Computed values

DFT-r2SCAN run on NiCo₃Hf₄ (R3̄m, no. 166) finished: N(EF) including spin-orbit coupling = 0.56 per eV per atom, cohesive energy with SOC = 5.71 eV/atom
r²SCAN+rVV10 run on Li3CeU3Se8 (R-3m) finished: N(EF) including spin-orbit coupling = 0.42 per eV per atom
DFT-r2SCAN run on L21 InAu₂Pr finished: N(EF) including spin-orbit coupling = 0.39 per eV per atom
DFT-r2SCAN run on In₃Pt₅ (Cmmm, no. 65) finished: N(EF) including spin-orbit coupling = 0.33 per eV per atom
DFT-r2SCAN run on PtIr₂ (Immm, no. 71) finished: N(EF) including spin-orbit coupling = 1.18 per eV per atom, cohesive energy with SOC = 5.90 eV/atom
DFT-r2SCAN run on SnAgPd₁₄ (P4/mmm, no. 123) finished: N(EF) including spin-orbit coupling = 1.21 per eV per atom
DFT-r2SCAN run on Ti₈Sb (I4/mmm, no. 139) finished: N(EF) including spin-orbit coupling = 1.11 per eV per atom
DFT-r2SCAN run on TiRuSn (Pnma) finished: N(EF) including spin-orbit coupling = 0.43 per eV per atom
DFT-r2SCAN run on Al₂ZnIr₂MnTi₂ (P4̄m2, no. 115) finished: N(EF) including spin-orbit coupling = 0.32 per eV per atom, cohesive energy with SOC = 4.99 eV/atom
DFT-r2SCAN run on PtNiLa (P6̄m2, no. 187) finished: N(EF) including spin-orbit coupling = 0.58 per eV per atom, cohesive energy with SOC = 5.30 eV/atom
DFT-r2SCAN run on Ca3Au7Ge4 (C2/m) finished: N(EF) including spin-orbit coupling = 0.33 per eV per atom
DFT-r2SCAN run on TaV5Mo4 (P4/mmm) finished: N(EF) including spin-orbit coupling = 0.94 per eV per atom
DFT-r2SCAN run on Ni2AuSn2Sb2 (R-3m) finished: N(EF) including spin-orbit coupling = 0.45 per eV per atom
DFT-r2SCAN run on Sn₂Pt₃Sb (Cmcm, no. 63) finished: N(EF) including spin-orbit coupling = 0.39 per eV per atom
DFT-r2SCAN run on Al₂Pt₃La (Cmcm, no. 63) finished: N(EF) including spin-orbit coupling = 0.50 per eV per atom, cohesive energy with SOC = 5.54 eV/atom
r²SCAN+rVV10 run on Sn₂BiTl₃Te₆ (C2/m, no. 12) finished: N(EF) including spin-orbit coupling = 0.52 per eV per atom
DFT-r2SCAN run on Sn₂ZnAgSr (I4̄m2, no. 119) finished: N(EF) including spin-orbit coupling = 0.22 per eV per atom
DFT-r2SCAN run on BiGa₂In₈ (C2/m, no. 12) finished: N(EF) including spin-orbit coupling = 0.46 per eV per atom
DFT-r2SCAN run on SnPtEu (Pnma, no. 62) finished: N(EF) including spin-orbit coupling = 1.12 per eV per atom
DFT-r2SCAN run on Y3Ag4SnS8 (R-3m) finished: N(EF) including spin-orbit coupling = 0.09 per eV per atom
DFT-r2SCAN run on Sc6P2TeSe3 (C2/m) finished: N(EF) including spin-orbit coupling = 0.35 per eV per atom
DFT-r2SCAN run on Ir₃Fe₂ (R3̄m, no. 166) finished: N(EF) including spin-orbit coupling = 0.84 per eV per atom, cohesive energy with SOC = 5.76 eV/atom
DFT-r2SCAN run on Pt₁₁W₃ (Amm2, no. 38) finished: N(EF) including spin-orbit coupling = 0.67 per eV per atom, cohesive energy with SOC = 5.90 eV/atom
DFT-r2SCAN run on Co3Pt4Cu (P4/mmm) finished: N(EF) including spin-orbit coupling = 0.65 per eV per atom, cohesive energy with SOC = 4.94 eV/atom
r²SCAN+rVV10 run on BaZrPd2Sb2 (P-3m1) finished: N(EF) including spin-orbit coupling = 0.42 per eV per atom
r²SCAN+rVV10 run on CdBi2 (Pnnm) finished: N(EF) including spin-orbit coupling = 0.54 per eV per atom
DFT-r2SCAN run on LaAgAuAl2 (I-4m2) finished: N(EF) including spin-orbit coupling = 0.53 per eV per atom
DFT-r2SCAN run on IrPdCuGa (F-43m) finished: N(EF) including spin-orbit coupling = 0.33 per eV per atom
DFT-r2SCAN run on Pt₇Ru (Fm3̄m, no. 225) finished: N(EF) including spin-orbit coupling = 1.43 per eV per atom, cohesive energy with SOC = 5.24 eV/atom
DFT-r2SCAN run on Pt₂PdRh₈ (C2/m, no. 12) finished: N(EF) including spin-orbit coupling = 1.45 per eV per atom
DFT-r2SCAN run on Au₃ZrMg₂ (P4/mmm, no. 123) finished: N(EF) including spin-orbit coupling = 0.43 per eV per atom
r²SCAN+rVV10 run on Pt₃Te₈ (R3̄, no. 148) finished: N(EF) including spin-orbit coupling = 0.52 per eV per atom